We ran r²SCAN+rVV10 on Ta2SrNa2O7 (space group I4/mmm) and found that its modulus of rigidity (G) is 74 GPa and its Young's modulus of elasticity is 189 GPa. We ran DFT-PBE on L12 NbRu3 (space group Pm-3m) and found that its modulus of rigidity (G) is 128.5 GPa and its Young's modulus of elasticity is 333 GPa. When TiSrSiO5 (space group C2/c) is calculated with DFT (r2SCAN), the modulus of rigidity (G) is 61 GPa and the Young's modulus of elasticity is 159 GPa. When CsPd2Hg3 (space group P6/mmm) is calculated with r²SCAN+rVV10, the modulus of rigidity (G) is 17 GPa and the Young's modulus of elasticity is 47 GPa. When TaTi2 (space group I4/mmm) is calculated with DFT-PBE, the modulus of rigidity (G) is 26 GPa and the Young's modulus of elasticity is 73 GPa. We ran DFT (r2SCAN) on Hf2LaN3 (space group P-3m1) (spin-restricted) and found that its modulus of rigidity (G) is 148 GPa and its Young's modulus of elasticity is 356 GPa. When AlCuNi3Si3 (space group Pmm2) is calculated with DFT (r2SCAN), the modulus of rigidity (G) is 74 GPa and the Young's modulus of elasticity is 192 GPa. We ran DFT (r2SCAN) on InNi2Mg2 (space group P4/mbm) and found that its modulus of rigidity (G) is 30 GPa and its Young's modulus of elasticity is 81 GPa. We ran DFT (r2SCAN) on Ru8WTi (space group Amm2) (spin-restricted) and found that its modulus of rigidity (G) is 126 GPa and its Young's modulus of elasticity is 332 GPa. When MnTaGe (space group Pnma) is calculated with DFT (r2SCAN), the modulus of rigidity (G) is 102 GPa and the Young's modulus of elasticity is 259 GPa. When ReCoOs2Ir4 (space group P4/nmm) is calculated with DFT (r2SCAN), the modulus of rigidity (G) is 216 GPa and the Young's modulus of elasticity is 539 GPa. We ran DFT (r2SCAN) on NaMgAlO3 (space group C2/m) and found that its modulus of rigidity (G) is 117.7 GPa and its Young's modulus of elasticity is 282 GPa. When Tm2O2S (space group P-3m1) is calculated with DFT-PBE, the modulus of rigidity (G) is 70 GPa and the Young's modulus of elasticity is 178 GPa. When Pd2MgEu2 (space group Immm) is calculated with DFT-PBE, the modulus of rigidity (G) is 23 GPa and the Young's modulus of elasticity is 59 GPa. We ran DFT (r2SCAN) on Ta7LaN2 (space group P4/mmm) and found that its modulus of rigidity (G) is 55 GPa and its Young's modulus of elasticity is 149 GPa. We ran DFT-PBE on Ag2Mg2EuBa (space group Pmn21) and found that its modulus of rigidity (G) is 13 GPa and its Young's modulus of elasticity is 35 GPa. When TaLi4NaO5 (space group C2/m) is calculated with DFT (r2SCAN), the modulus of rigidity (G) is 69 GPa and the Young's modulus of elasticity is 168 GPa. We ran DFT (r2SCAN) on In2Rh3Ba (space group P6/mmm) and found that its modulus of rigidity (G) is 52 GPa and its Young's modulus of elasticity is 134 GPa. When KNaAu2O4 (space group P2/m) is calculated with r²SCAN+rVV10, the modulus of rigidity (G) is 26 GPa and the Young's modulus of elasticity is 70 GPa. We ran DFT (r2SCAN) on AlScCO (space group P63mc) and found that its modulus of rigidity (G) is 128 GPa and its Young's modulus of elasticity is 312 GPa. When FeTa2 (space group I4/mcm) (spin-restricted) is calculated with DFT (r2SCAN), the modulus of rigidity (G) is 62 GPa and the Young's modulus of elasticity is 171 GPa. When NiO2 (space group R-3m) is calculated with r²SCAN+rVV10, the modulus of rigidity (G) is 51 GPa and the Young's modulus of elasticity is 129 GPa. We ran DFT (r2SCAN) on CaSi2CN2 (space group P21) and found that its modulus of rigidity (G) is 117 GPa and its Young's modulus of elasticity is 291 GPa. When LiBO2 (space group P212121) is calculated with DFT (r2SCAN), the modulus of rigidity (G) is 32 GPa and the Young's modulus of elasticity is 75 GPa.